Formula & Method & Result \\
\hline
a Σ9(114) grain boundary in Mo with S for its roomy atom & PET-MAD (a learned potential) & segregation energy per defect -1.37 eV; boundary energy γ 0.803 J/m2; excess volume 1.26 Å \\
O/V(110) at -1% strain & PET-MAD (a learned potential) & O adatom adsorption energy (1/4 ML) -6.42 eV; incremental adsorption energy of O from 1/4 to 1/2 ML coverage -5.64 eV; incremental adsorption energy of O from 1/2 to 1 ML coverage -4.63 eV; ν$_{⊥}$(O) at 1/4 ML 538 cm^-1 \\
O–Si(IV)–O hopping pathway for phosphorus at the interface between Si(110) and SiO$_{2}$ at an applied strain of +2.4% (structure C, around site 28, Si–O–Si bridges of 142° and 130°) & HSE06 (VASP, on relaxed structures) & formation energy E$_{f}$ relative to the atom in bulk crystalline Si 5.61 eV; energy change ΔE of the diffusion jump -2.59 eV \\
O$_{2}$ on the bare Ag(111) surface & the mean of r2SCAN and BEEF-vdW & O$_{2}$ dissociation energy barrier ΔE‡ 0.90 eV; dissociative ΔE$_{ads}$ of O$_{2}$ -0.474 eV; work function prior to adsorption of O$_{2}$ 4.55 eV \\
substitutional Sb on Si site 1 of plane 2, with 4 Si nearest neighbors, in sample 2 of an amorphous Co$_{0.50}$Si$_{0.50}$ contact to Si & HSE06 (VASP, unrelaxed) & E$_{seg}$ relative to the bulk -1.15 eV; electron Schottky barrier shift Δφ$_{Bn}$ -0.631 eV \\
O$_{2}$ on strained Os(0001) (ε = -2%) with 3/4 ML O* & BEEF-vdW (VASP) & O$_{2}$ dissociation energy barrier ΔE‡ 1.1 eV; dissociative ΔE$_{ads}$ of O$_{2}$ -1.57 eV; work function prior to adsorption of O$_{2}$ 6.39 eV \\
substitutional B on Si site 1 of plane 3, with 4 Si nearest neighbors, in sample 21 of an amorphous Ti$_{0.50}$Si$_{0.50}$ contact to Si & r2SCAN (VASP, relaxed, k points: 6) & E$_{seg}$ relative to the bulk -0.516 eV; electron Schottky barrier shift Δφ$_{Bn}$ 0.565 eV; dopant-induced volume change -12.6 Å³ \\
Σ5(310) grain boundary in Co with B in hole 1 and H in hole 2 and H in hole 3 and Si for its tight atom & r²SCAN & segregation energy per defect -0.634 eV; boundary energy γ -0.719 J/m2; excess volume 0.807 Å; GB resistance-area product (RA) 1.015 fΩ m² \\
Σ5(210) grain boundary in Cu with a vacancy at the loose site & PET-MAD (a learned potential) & segregation energy per defect -1.12 eV; boundary energy γ 1.05 J/m2; excess volume 0.230 Å \\
O/Pt(111) at +7% strain & the mean of r2SCAN and BEEF-vdW & O adatom adsorption energy (1/4 ML) -1.58 eV; incremental adsorption energy of O from 1/4 to 1/2 ML coverage -1.23 eV; incremental adsorption energy of O from 1/2 to 1 ML coverage -0.301 eV; work function change at 1/4 ML 0.17 eV; E(swapped) − E(unswapped) for the top two layers under oxygen 0.00 eV atom⁻¹ \\
a-Ti$_{0.62}$(Si,Ge)0.38/Si$_{0.5}$Ge$_{0.5}$ (contact sample 1, dopant: B on Ge, plane 2, site 3, NN: 2 Ge, 2 Si) & HSE06 + spin-orbit coupling & E$_{seg}$ relative to the bulk 0.178 eV; electron Schottky barrier shift Δφ$_{Bn}$ 0.362 eV \\
Σ13(510) Cu grain boundary with O substituted at both the loose and tight sites & PET-MAD (a learned potential) & segregation energy per defect -0.807 eV; excess volume 1.01 Å \\
interfacial O-Si⁴⁺-O hop of Ge in Si(110)/SiO$_{2}$ (model D, site 20, θ(Si-O-Si) = 140° and 144°, strain ε = -5.0%) & r2SCAN (CP2K, on a learned potential's structure) & energy change ΔE of the diffusion jump -1.83 eV; diffusion barrier 0 eV \\
Σ11(332) grain boundary in Mo with substitutional O at the loose site & PET-MAD (a learned potential) & segregation energy per defect -0.799 eV; excess volume 0.935 Å \\
O/Re(0001) at +6.5% strain & the mean of r2SCAN and BEEF-vdW & O adatom adsorption energy (1/4 ML) -3.92 eV; incremental adsorption energy of O from 1/4 to 1/2 ML coverage -3.77 eV; incremental adsorption energy of O from 1/2 to 1 ML coverage -3.26 eV; work function change at 1/4 ML 0.10 eV; ν$_{⊥}$(O) at 1/4 ML 489 cm^-1; E(swapped) − E(unswapped) for the top two layers under oxygen 0.00 eV atom⁻¹ \\
a-Ti$_{0.33}$(Si,Ge)0.67/Si$_{0.5}$Ge$_{0.5}$ (contact sample 2, dopant: P on Ge, plane 4, site 4, NN: 1 Ge, 3 Si) & r2SCAN (VASP, relaxed, force limit: 0.01) & E$_{seg}$ relative to the bulk -0.47 eV; electron Schottky barrier shift Δφ$_{Bn}$ -0.936 eV; dopant-induced volume change -1.67 Å³ \\